{"formula": "LiYbAs", "sg": "P63/mmc, hexagonal", "xc": "DFT-PBE", "formation energy from the elements [eV atom⁻¹]": -0.99}
{"formula": "LuOsBe", "sg": "P63/mmc, hexagonal", "xc": "DFT-r2SCAN", "formation energy from the elements [eV atom⁻¹]": -0.15}